With the study of doping limits (r2SCAN, against HSE06's band edges), we obtain for ordered Mg0.875Hg0.0625Zn0.0625O in P4/mmm an n-type doping limit below the conduction band minimum of 2.61 eV and a p-type doping limit above the VBM of -0.11 eV. With the study of doping limits (r2SCAN, against HSE06's band edges), we obtain for Li2CdSiS4 in Pmn21 an n-type doping limit below the conduction band minimum of 1.06 eV and a p-type doping limit above the VBM of 0.96 eV. With the study of doping limits (r2SCAN+rVV10, against HSE06's band edges), we obtain for MgZn2Te2Se in Cmc21 an n-type doping limit below the conduction band minimum of 0.41 eV, a p-type doping limit above the VBM of -0.29 eV and a larger of the n-type and p-type doping limits of 0.41 eV. With the study of doping limits (r2SCAN, against HSE06's band edges), we obtain for the magnesium beryllium tin phosphide MgBeSn2P4 in I-4 an n-type doping limit below the conduction band minimum of 0.22 eV and a p-type doping limit above the VBM of 0.59 eV. Calculations on ScB3O6 in C2 with the study of doping limits (r2SCAN, against HSE06's band edges) yield an n-type doping limit below the conduction band minimum of 0.56 eV and a p-type doping limit above the VBM of 0.76 eV. With the study of doping limits (r2SCAN+rVV10, against HSE06's band edges), we obtain for CsAuGeSe3 in C2/m an n-type doping limit below the conduction band minimum of 0.149 eV. Calculations on Cu2CdGeTe2S2 in C2 with the study of doping limits (r2SCAN, against HSE06's band edges) yield an n-type doping limit below the conduction band minimum of 0.408 eV and a p-type doping limit above the VBM of 0.00 eV. With the study of doping limits (r2SCAN+rVV10, against HSE06's band edges), we obtain for the potassium zinc phosphide KZnP in P63/mmc an n-type doping limit below the conduction band minimum of -0.29 eV, a p-type doping limit above the VBM of -0.88 eV and a larger of the n-type and p-type doping limits of -0.29 eV. With the study of doping limits (r2SCAN, against HSE06's band edges), we obtain for δ-strontium metasilicate an n-type doping limit below the conduction band minimum of 0.64 eV and a p-type doping limit above the VBM of 0.47 eV. Calculations on Ca4Al2Si2O11 in C2 with the study of doping limits (r2SCAN+rVV10, against HSE06's band edges) yield an n-type doping limit below the conduction band minimum of 2.35 eV and a p-type doping limit above the VBM of 0.84 eV. Calculations on ZnInAsTe in R3m with the study of doping limits (r2SCAN+rVV10, against HSE06's band edges) yield an n-type doping limit below the conduction band minimum of -0.103 eV. With the study of doping limits (r2SCAN, against HSE06's band edges), we obtain for the bismuth magnesium oxide Bi2Mg4O9 in P-3c1 an n-type doping limit below the conduction band minimum of -0.60 eV and a p-type doping limit above the VBM of 1.41 eV.